| crystal | symmetry | system | functional | valence band maximum below the vacuum level [eV] |
|---|---|---|---|---|
| yttrium scandium indium nitride YScIn2N4 | Cm, monoclinic | (010) surface plane, 6.6 Å film | r²SCAN | 4.16 |
| hexagonal GeO2 | - | (0001) surface plane, 5.7 Å film | PBEsol | 8.13 |
| ordered SnS0.5Se0.5 | R-3m, rhombohedral | (11-20) surface plane, 4.1 Å film | MS2 | 5.03 |
| paratellurite (TeO2) | - | (001) surface plane, 9.3 Å film | LDA | 5.59 |